* In-doped SrZrO3 perovskite with 1 In on Zr sites and 1 interstitial hydrogen per 8 f.u., lowest arrangement found, stress-free, space group P1, pseudocubic axes a ≤ b ≤ c: PBEsol on r2SCAN+rVV10 geometries (remark: not checked against measurements) mean Born effective charge of H along a 0.74 e, mean Born effective charge of H along b 0.31 e, mean Born effective charge of H along c 0.77 e
* reaction Zr(CH3CH(CH2)CH3)F3* + H* → ZrF3* + CH3CH(CH3)CH3* on Al-terminated D023-ZrAl3(110): r2SCAN+rVV10//rev-vdW-DF2 (remark: the same calculation in rev-vdW-DF2 missed its lab check) activation barrier from the separately adsorbed reactants 1.48 eV
* Ru(0001), with a quarter layer of O in hcp hollows (2×2), band of the rock of CH2 bonded to C and Zn (mixed with the rock of CH3 bonded to C; one mode per cell) at the reacting site after the step ZnEt2 → ZnEt* + Et*, 1.0 nm² cell: r2SCAN+rVV10 (remark: not checked against measurements; the product may have lower forms) infrared intensity (per cell, field normal to the surface) 0.0 km/mol
* low quartz (SiO2), (S_{O}–Zr_{Si}) defect complex, net spin 1 μB at charge +1 and 0 μB at charge 0: HISS (remark: it has rearranged away from the named sites; one vibration describes it poorly; such barriers missed their lab check, and real ones can be far lower) classical capture barrier from the configuration-coordinate curves (hole capture at charge 0) 0.64 eV, Marcus capture barrier (hole capture at charge 0) 0.29 eV
* GaN, (P_{N}–N_{i}) defect complex, charge 0, spin 1/2, about Cs symmetry, nucleus: Ga with 4 N at 1.90 to 1.94 Å and 1 P at 2.67 Å, 2.67 Å from the atom with the most spin, mean of 2 alike: HSE06 quadrupole coupling eQVzz/h of ⁶⁹Ga 34.5 MHz, field-gradient asymmetry η 0.26, net spin on the atom (in its Voronoi cell) 0.010 electrons, net s spin on the atom (in its PAW sphere) 0.002 electrons, net p spin on the atom (in its PAW sphere) 0.004 electrons, net d spin on the atom (in its PAW sphere) 0.009 electrons
* Si(100)-(2×1)-H phase with all dimers doubly occupied as H–Si–Si–H, band of the umbrella of CH3 bonded to C (6 modes per cell) at the reacting site after the step Si-H* + Mo(NtBu)2(NMe2)2 → Si-Mo(NtBu)2(NMe2)* + HNMe2, 1.2 nm² cell: r2SCAN+rVV10 (remark: the product may have lower forms) harmonic wavenumber of the band's lowest mode 1364 cm-1, harmonic wavenumber of the band's highest mode 1402 cm-1
* Y-Mo co-doped m-Hf0.5Zr0.5O2 (P21/c), 12.5 cat% Y and 6.25 cat% Mo, stress-free, one quasi-random Hf13Zr13Y4Mo2O64 cell: HSE06 mean static permittivity (at fixed strain) 20.3, lowest principal static permittivity (at fixed strain) 15.8, middle principal static permittivity (at fixed strain) 21.2, highest principal static permittivity (at fixed strain) 23.8
* clean β-Ga2O3(010) slab, surface Ga atom (bonded to 3 O, and to C of the adsorbate; 0.1 Å above the adsorbate-free surface's top heavy atom) beside reacted GaMe3 (split into C2H6Ga (on O) and CH3 (on Ga)), coverage 0.73 per nm²: PBEsol ΔSCF on r2SCAN+rVV10 geometries (remark: its lab check passed, but had no case like this; the surface is metastable, as it has a lower form; its calibration, in a metal, may not carry over; other products may be lower) core-level Ga 2p3/2 binding energy (from the vacuum level of the adsorbate-free surface, calibrated to one measured line) 1122.51 eV
* a-In–Ga–Zn–O with cation ratio In:Ga:Zn = 1:1:4, Zn atom (bonded to 3 O; to 4 O without the defect; 1.74 Å from the defect) at an O vacancy (charge 0; the missing O was bonded to 1 In, 1 Ga and 2 Zn; nearest metals Ga at 1.6 Å, Zn at 1.7 Å, In at 2.1 Å, Zn at 2.6 Å and Ga at 3.3 Å): HSE06 on r2SCAN geometries (remark: such values missed their lab check; a learned potential made the glass) quadrupole coupling C_Q of ⁶⁷Zn -13.1 MHz
* interstitial O near the SiO2/Al0.25Ga0.75N interfaces on both polar faces, 0.4 Å into the amorphous SiO2 from interface 2, the N face, (000-1), of Al0.25Ga0.75N against SiO2, bonded to 1 N + 1 Si at charge +1, bonded to 1 Al + 1 Ga + 1 Si at charge -2: HSE06 (remark: one site in one model; this method missed its lab check) isotropic N-14 hyperfine coupling of the atom with the most spin (charge state +1) 36.2 MHz
* reaction MoBr4* + Si* → MoBr3* + SiBr* on Mo(110) precovered with 10.7 Si per nm², 1.12 nm² cell: harmonic transition-state theory on rev-vdW-DF2 (remark: this method missed its lab check on clean surfaces' barriers; an adsorbed state may be short-lived; may be too fast, as any rise to the separated fragments isn't counted) log10 of the forward rate constant in s⁻¹ (200 °C, per site at unit coverages) 8.4, log10 of the forward rate constant in s⁻¹ (300 °C, per site at unit coverages) 9.0, log10 of the forward rate constant in s⁻¹ (400 °C, per site at unit coverages) 9.5
* TiSi2 in #63, randomly distributed O interstitials, 12.1 per 100 lattice sites, begun on the site that a later DFT search found: r2SCAN on PBEsol geometries change in energy per interstitial (if begun instead on the site that a learned potential chose) -0.05 eV